{"compound": "aminated monoclinic HfO2(001), with 3.8 bridging NH2 and 3.8 bridging OH per nm², then modified (added HCl: 5.7 per nm²)", "system": "recoil ejection of NH4 from the surface, kick along the outward normal to the group NH4 as a whole, which has no covalent bonds to the surface and whose N lies 0.54 Å below the highest atom, 1.06 nm² cell at 0 K, one trajectory after a recoil of 1.122 eV, the departing fragment being the kicked atoms with any ligands that hung on them, less any that have broken away", "method": "r2SCAN molecular dynamics", "remark": "may be off, as the trajectory didn't conserve energy well", "fragment magnetic moment from atomic-sphere integration, t = 14.8 fs [μB]": 0.00, "fragment magnetic moment from atomic-sphere integration, t = 31.3 fs [μB]": 0.00, "fragment magnetic moment from atomic-sphere integration, t = 50.8 fs [μB]": 0.00, "fragment magnetic moment from atomic-sphere integration, t = 74.8 fs [μB]": 0.00, "fragment magnetic moment from atomic-sphere integration, t = 104.8 fs [μB]": 0.00, "fragment magnetic moment from atomic-sphere integration, t = 136.3 fs [μB]": 0.00}